| Formula | Space group | Functional | Remark | Enthalpy of mixing ΔH_mix from the C2/c end members V2OF4 and V2OH4 [meV per atom] |
|---|---|---|---|---|
| V4O2HF7 | P1, no. 1 | vdW-DF2 | doubtful: it includes the strain energy of another functional's geometry | 1.087 |